Computed values

bare W(110), C atom (bonded to H and 2 C, and to W of the surface) of intact adsorbed Ru(EtCp)2, coverage 0.88 per nm² by r²SCAN ΔSCF on r²SCAN+rVV10 geometries (remark: not checked against measurements; partly dissociated, with a bond stretched by over 18%) => EB(C 1s) + Φ(adsorbate-free surface) − EB(C 1s of C bonded to H, 2 C and Ru in gaseous Ru(EtCp)2, heavy neighbors at 1.43, 1.43 and 2.18 Å) -1.16 eV, final-state (screening) part of the C 1s shift (relative to C bonded to H, 2 C and Ru in gaseous Ru(EtCp)2, 1.43, 1.43 and 2.18 Å from its heavy neighbours, after adding the adsorbate-free surface's work function) -2.53 eV
reaction Ru(PhEt)(chd)* → Ru(chd)* + PhEt* on Ru(0001) precovered with 7.5 O per nm², 1.59 nm² cell, PhEt: ethylbenzene, chd: 1,3-cyclohexadiene by RPBE//rev-vdW-DF2 (remark: the clean surface's value is doubtful) => TS energy shift, covered minus clean surface, gas-referenced -0.77 eV